{"compound": "WNi2RhPt", "space_group": "P21/m", "method": "r2SCAN", "density of states at the Fermi level [per eV per atom]": 0.71}
{"compound": "Ca2AlTiO5", "space_group": "Cc, monoclinic", "method": "r2SCAN+U", "conduction-band effective mass along b [m0]": 0.72, "electron effective mass along c [m0]": 0.77, "me* (⊥ bc) [m0]": 21}
{"compound": "MnPd4Au3", "space_group": "I4/mmm, tetragonal", "method": "r2SCAN", "volume-normalized absorption cross section of a small nanosphere in water (400–700 nm) [μm²/μm³]": 17, "volume-normalized absorption cross section of a small nanosphere in water (700–1350 nm) [μm²/μm³]": 5.1}
{"compound": "ammonium hexachloropalladate", "space_group": "Fm-3m, cubic", "method": "r2SCAN+rVV10", "principal component of the electric field gradient at the nitrogen site [×10²¹ V/m²]": 0.00, "principal component of the electric field gradient at the hydrogen site [×10²¹ V/m²]": 3.14, "ηQ(H)": 0.00, "H quadrupolar coupling magnitude [MHz]": 0.217, "highest pure quadrupole resonance frequency of hydrogen [MHz]": 0.163, "principal component of the electric field gradient at the palladium site [×10²¹ V/m²]": 0.00}
{"compound": "copper monofluorophosphate", "space_group": "P-1, triclinic", "method": "r2SCAN", "separation of the two highest valence bands in the VBM spin channel [eV]": 0.00}
{"compound": "BiCdO2I", "space_group": "P21/m, monoclinic", "method": "r2SCAN+rVV10", "m*h (12° off [10−1]) [m0]": 1.3, "b-axis hole effective mass [m0]": 1.3, "m*h (5° off [101]) [m0]": 3.2}
{"compound": "Cu2ZnSiTe2S2", "space_group": "Fmm2, orthorhombic", "method": "r2SCAN", "bulk modulus B [GPa]": 67}
{"compound": "Tl2BaSn2S4", "space_group": "C2/m", "method": "r2SCAN+rVV10 shifted to the HSE06 gap", "long-wavelength limit of the optical refractive index n∞": 3.15, "high-frequency dielectric constant": 9.94, "index of refraction n for 589 nm light": 3.19, "birefringence Δn at long wavelengths": 0.586, "birefringence at 589 nm": 1.099, "absorption threshold for vertical transitions at α = 1 μm⁻¹ [eV]": 0.86}